| Formula | System | Theory | Remark | in-plane surface stress τ in the direction of the 7.67 Å cell vector (positive in tension) [N/m] | Surface stress τ transverse to the 7.67 Å unit-cell edge (τ > 0 tensile) [N/m] | Shear surface stress abs(f$_{12}$) (axis 1 along the 7.67 Å lattice vector) [N/m] |
|---|---|---|---|---|---|---|
| substrate-free cubic CeO$_{2}$ film (Fm-3m fluorite phase, (111) orientation, 3 cation layers) | without adsorbed species | r2SCAN+rVV10 | not checked against measurements | 3.60 | 3.60 | 0.00 |